First-principles data

CuSe (P4/nmm), +1.6% biaxial strain in the (001) plane; LDA; lowest optical phonon at the zone centre (negative if imaginary): 98.87 cm⁻¹
PtRh (R-3m), +3.6% shear, axes [1-100] and [11-20]; PBEsol; lowest optical phonon at the zone centre (negative if imaginary): 121.7 cm⁻¹
Ti3NbCo12 (Cmmm); PET-OMat-S (machine-learned potential); lowest optical phonon at the zone centre (negative if imaginary): 133.2 cm⁻¹
MoW2Si6 (Fmmm); PET-OMAD-S (machine-learned potential); lowest optical phonon at the zone centre (negative if imaginary): 140.0 cm⁻¹